1. Al9NbTi2 (Immm, no. 71), (001) surface, 11.5 Å film: r²SCAN mean distance to the nearest neighbour 2.704 Å, distance between the film's outermost nuclei 9.652 Å, shortest distance between two atoms 2.691 Å
2. YSc2In2N5 (I4/mmm), (110) surface, 4.6 Å film: r²SCAN mean distance to the nearest neighbour 2.219 Å, distance between the film's outermost nuclei 2.488 Å, shortest distance between two atoms 2.116 Å
3. Al3GaP3As, (11-20) slab, about 10 Å thick (on the ordered crystal's own axes), with N for the outermost As: GGA-PBEsol mean distance to the nearest neighbour 2.249 Å, height between the outermost atoms 8.022 Å, distance from a replaced site to the nearest atom of the rest of the film 1.815 Å
4. Mg5Y, (101) film, about 13 Å thick ({301} on the underlying tetragonal axes), with Ca for the outermost Mg: GGA-PBEsol mean distance to the nearest neighbour 3.154 Å, height between the outermost atoms 13.36 Å, distance from a replaced site to the nearest atom of the rest of the film 3.320 Å
5. BiIr2O6 (P-31m, no. 162), (11-20) surface, 10.6 Å film: r²SCAN (remark: not the ground state) mean distance to the nearest neighbour 1.967 Å, distance between the film's outermost nuclei 9.832 Å, shortest distance between two atoms 1.837 Å
6. Cd3Mg2S5 (R-3m, no. 166), (11-20) surface, 7.5 Å film: r²SCAN mean distance to the nearest neighbour 2.500 Å, distance between the film's outermost nuclei 5.958 Å, shortest distance between two atoms 2.421 Å
7. Ni7TaAs2 (I4/mmm, no. 139), (100) surface, 5.5 Å film: r²SCAN mean distance to the nearest neighbour 2.360 Å, distance between the film's outermost nuclei 3.950 Å, shortest distance between two atoms 2.265 Å
8. CrCu2S4 (P-42m, no. 111), two-dimensional (2D) nanosheet, 3 layers: r2SCAN+rVV10 mean distance to the nearest neighbour 2.160 Å, height between the outermost atoms 12.84 Å, mean spacing of the layers 5.138 Å
9. Zn2Pt3 (P4/mmm, no. 123), (110) surface, 4.0 Å film: r²SCAN mean distance to the nearest neighbour 2.649 Å, distance between the film's outermost nuclei 2.335 Å, shortest distance between two atoms 2.622 Å
10. Cu2La3 (I4/mmm, no. 139), (101) surface, 7.1 Å film: r²SCAN mean distance to the nearest neighbour 2.977 Å, distance between the film's outermost nuclei 5.902 Å, shortest distance between two atoms 2.941 Å
11. PtS2 (P63mc, no. 186), two-dimensional (2D) nanosheet, 4 layers: r2SCAN+D3(BJ) mean distance to the nearest neighbour 2.385 Å, height between the outermost atoms 18.50 Å, mean spacing of the layers 5.340 Å
12. Ni3Pd (C2/m, no. 12), (010) surface, 3.9 Å film: GGA-PBEsol mean distance to the nearest neighbour 2.370 Å, distance between the film's outermost nuclei 2.685 Å, shortest distance between two atoms 2.279 Å
13. Cs2PoI6 (Fm-3m, no. 225), (111) surface, 13.5 Å film: HSE mean distance to the nearest neighbour 3.243 Å, distance between the film's outermost nuclei 10.43 Å, shortest distance between two atoms 2.980 Å
14. Co4LaCaP4 (P4/mmm, no. 123), (101) surface, 14.2 Å film: r²SCAN mean distance to the nearest neighbour 2.331 Å, distance between the film's outermost nuclei 13.41 Å, shortest distance between two atoms 2.087 Å
15. CuCoRu2 (P-6m2, no. 187), (11-20) surface, 7.8 Å film: r²SCAN mean distance to the nearest neighbour 2.474 Å, distance between the film's outermost nuclei 6.410 Å, shortest distance between two atoms 2.440 Å
16. TiCaF6 (Fm-3m, no. 225), (110) surface, 11.6 Å film: HSE mean distance to the nearest neighbour 1.908 Å, distance between the film's outermost nuclei 11.61 Å, shortest distance between two atoms 1.769 Å
17. In2Pt4YCa (P-6m2, no. 187), (11-20) surface, 4.5 Å film: r²SCAN mean distance to the nearest neighbour 2.742 Å, distance between the film's outermost nuclei 2.615 Å, shortest distance between two atoms 2.703 Å
18. Cu2Pd3V (P4/mmm, no. 123), (101) surface, 13.2 Å film: r²SCAN mean distance to the nearest neighbour 2.565 Å, distance between the film's outermost nuclei 12.35 Å, shortest distance between two atoms 2.441 Å
19. ZnGaNO (Pmc21), (010) surface, 5.6 Å film: HSE mean distance to the nearest neighbour 1.853 Å, distance between the film's outermost nuclei 3.671 Å, shortest distance between two atoms 1.819 Å
20. Zr5Te4 (I4/m, no. 87), (101) surface, 14.3 Å film: r²SCAN mean distance to the nearest neighbour 2.900 Å, distance between the film's outermost nuclei 13.22 Å, shortest distance between two atoms 2.769 Å
21. V3Cr3Ge2 (R32), (10-10) surface, 7.5 Å film: GGA-PBEsol mean distance to the nearest neighbour 2.301 Å, distance between the film's outermost nuclei 6.168 Å, shortest distance between two atoms 2.136 Å
22. KLaNb2O6 (I-42m), (100) surface, 8.5 Å film: r²SCAN mean distance to the nearest neighbour 2.079 Å, distance between the film's outermost nuclei 7.670 Å, shortest distance between two atoms 1.895 Å
23. PdRh2Ru (R-3m, no. 166), (11-20) surface, 8.0 Å film: r²SCAN mean distance to the nearest neighbour 2.579 Å, distance between the film's outermost nuclei 6.827 Å, shortest distance between two atoms 2.499 Å
24. CrScAs2 (R-3m, no. 166), (11-20) surface, 5.6 Å film: GGA-PBEsol mean distance to the nearest neighbour 2.504 Å, distance between the film's outermost nuclei 4.003 Å, shortest distance between two atoms 2.421 Å
25. LaCu2InGe (P4/nmm), (100) surface, 6.4 Å film: r²SCAN mean distance to the nearest neighbour 2.593 Å, distance between the film's outermost nuclei 4.429 Å, shortest distance between two atoms 2.333 Å
26. ZrHf3C2N2 (C2/m, no. 12), (010) surface, 6.5 Å film: r²SCAN mean distance to the nearest neighbour 2.134 Å, distance between the film's outermost nuclei 4.858 Å, shortest distance between two atoms 2.096 Å
27. InFeTi2, (110) slab, about 8 Å thick (on the ordered crystal's own axes), with Ga for the outermost In: GGA-PBEsol mean distance to the nearest neighbour 2.504 Å, height between the outermost atoms 6.083 Å, distance from a replaced site to the nearest atom of the rest of the film 2.811 Å
28. Ti2Cu3Si (P63/mmc), (10-10) surface, 4.2 Å film: GGA-PBEsol mean distance to the nearest neighbour 2.432 Å, distance between the film's outermost nuclei 2.841 Å, shortest distance between two atoms 2.356 Å
29. NiLa5Te2 (Pbam, no. 55), (100) surface, 4.0 Å film: r²SCAN mean distance to the nearest neighbour 2.946 Å, distance between the film's outermost nuclei 2.887 Å, shortest distance between two atoms 2.704 Å
30. AuCr4GeC2 (P-6m2, no. 187), (11-20) surface, 7.2 Å film: GGA-PBEsol mean distance to the nearest neighbour 2.075 Å, distance between the film's outermost nuclei 5.863 Å, shortest distance between two atoms 1.874 Å
31. InPtY2, (110) slab, about 10 Å thick (on the ordered crystal's own axes), with Cd for the outermost In: GGA-PBEsol mean distance to the nearest neighbour 2.920 Å, height between the outermost atoms 7.554 Å, distance from a replaced site to the nearest atom of the rest of the film 3.164 Å
32. VFePtPd (I-4m2), (100) surface, 5.6 Å film: r²SCAN (remark: doubtful) mean distance to the nearest neighbour 2.572 Å, distance between the film's outermost nuclei 3.908 Å, shortest distance between two atoms 2.462 Å